Calculated properties

Calculations on VW4O12 in Immm with DFT (r2SCAN) yield a cell volume per atom of 12.3 A^3/atom. Calculations on ScTaIr2SnTe in P-4m2 with DFT (r2SCAN) yield an E_f of -0.80 eV atom⁻¹. With DFT (r2SCAN), we obtain for Zn3Mn4N8 in P3m1 a cell volume per atom of 10.4 A^3/atom. Calculations on Ni2FeTaO6 in R3 with hybrid DFT (HSE06) yield an E_f of -2.06 eV atom⁻¹. Calculations on Sr19O18(O2)2 in P4/mmm with DFT (r2SCAN) yield a bulk modulus B of 87 GPa. Calculations on B on C's site in T2-MgAl2C2 in P-3m1 with r²SCAN+rVV10, against HSE06's band edges yield a donor transition level below the conduction band minimum of 2.24 eV, an acceptor ionisation energy (E_A − E_V) of 0.63 eV, a deepest defect transition level, from the nearer of the VBM and CBM of 0.63 eV, an E_peak of the acceptor emission of 1.49 eV and a classical capture barrier of 1.49 eV. With hybrid DFT (HSE06), we obtain for Sr2Sc2O5 in Ima2 a theoretical minimum direct energy gap of 4.75 eV, a theoretical electronic band gap E_g with SOC included of 4.75 eV, a ρ of 4.29 g/cm3 and an energy above the convex hull of competing phases of 23 meV/atom. Calculations on MnPd2 in Pnma with DFT (r2SCAN) yield a highest magnetic moment on any atom of 4.16 μB, a magnetisation μ_0M of 0.00 T, a modulus of the electron spin polarization P(E_F) of 0.00 % and an energy of the lowest non-ferromagnetic order relative to the ferromagnetic state of -88 meV per magnetic atom. Experimentally, it has an ordered moment of 4 μB (orthorhombic, powder, for Mn, sample with 32 at% Mn, neutron diffraction).